Simulation summary

Task: estimate the r2SCAN result for the (11-20) surface of InGaAlAs3 [P3m1] (10.3 Å film).
Answer: surface energy σ 0.66 J/m2

Task: estimate the PBEsol result for a fluorine substitutional on oxygen in tetragonal SrCuO₂ (site fraction 1/16).
Answer: energy of substitution -1.51 eV

Q: What does PBEsol+DMFT give for a nickel substitutional on zinc in ZnIn₂S₂Se₂ [P1] (site fraction 1/5)?
A: The max. long-lived d moment (PM state) is 1.842 μ_B and the max. d-shell μ_inst is 1.901 μ_B.

Q: What does r2SCAN give for ScFeSi [P4/nmm]?
A: The lattice constant a is 3.935 angstrom and the unit-cell parameter c is 5.978 angstrom.

Task: estimate the r2SCAN result for Zr2TiCu [P4/mmm].
Answer: E_form -0.07 eV atom⁻¹

Q: What does r2SCAN give for a germanium substitutional on phosphorus (6-fold site) in RbKAuP [Amm2] (site fraction 1/8)?
A: The total spin magnetic moment of the cell is 1 μ_B and the maximum atom-resolved spin moment is 0.233 μ_B.

Task: estimate the WC result for the (110) surface of TaNbWRu [F-43m] (4.5 Å film).
Answer: near-Fermi-level density of states (DOS, window half-width ≈ 0.2 eV) 1.062 states/eV per atom

Task: estimate the PBEsol result for a neutral Pd-on-Zn antisite (12-fold site) in Pd2AuZn6 [P-62m] (27-atom cell, from the pure elements).
Answer: formation energy -0.43 eV

Task: estimate the vdW-DF3-opt1 result for a hafnium substitutional on zirconium (site 1 of 2) in Ti₂Zr₂MoC₅ [R3m] (site fraction 1/8).
Answer: near-Fermi-level density of states (DOS, window half-width ≈ 0.4 eV) 0.273 states/eV per atom

Task: estimate the PET-MAD-S 1.6 (machine-learned potential) result for RuWO₅ [Amm2].
Answer: lowest zone-center optical phonon frequency (negative if imaginary) 75.14 cm-1

Task: estimate the HSE06 result for CoCuSn₄ (101) [P4/mmm] (slab thickness = 7.2 Å).
Answer: calculated bandgap energy 0.00 eV

Task: estimate the HSE06 result for an oxygen substitutional on nitrogen (next to 2 Al, 3 In and 1 Sc) in Sc₂In₃AlN₆ [P2/m] (site fraction 1/12).
Answer: calculated widest band gap in the vicinity of the Fermi level 1.363 eV and calculated E_gap (HOMO-LUMO) 0.000 eV